Computed values

Task: estimate the PET-OMat-S (machine-learned potential) result for a gold dopant on a copper site (Au_Cu) in CuNb2Ni9 (#123) (1 in 4).
Answer: substitution energy 0.3 eV

Q: What does LDA give for a neutral S vacancy (next to 2 Mo and 1 V) in a sheet of VMoNbS6 (27-atom cell)?
A: The work function is 5.9 eV.

Q: What does HSE06 give for the (100) surface plane of MgNiO3 (#62) (10.2 Å film) (remark: doubtful: this k-mesh is coarse for a metal)?
A: The electron affinity is 6.3 eV.

Task: estimate the rigid-ion Morse (force field) result for BaO3Zr (#140) (remark: doubtful).
Answer: bulk modulus 181 GPa